{"formula": "a-InGaZnO4 (cooling rate 270 K/ps)", "case": "O atom (bonded to 1 In, 1 Ga and 2 Zn; 4.00 Å from the defect) at interstitial H (charge -1; as a hydroxyl; nearest metals Zn at 2.2 Å, Zn at 2.3 Å, In at 2.5 Å, In at 2.6 Å and In at 2.7 Å)", "xc": "HSE06 on r2SCAN geometries", "remark": "such values missed their lab check; a learned potential made the glass; metals trap two of the electrons, and in HSE06 such forms are almost never as stable as charge +1; includes a lasting rearrangement of the glass", "nuclear quadrupole coupling constant C_Q of ¹⁷O [MHz]": 2.11}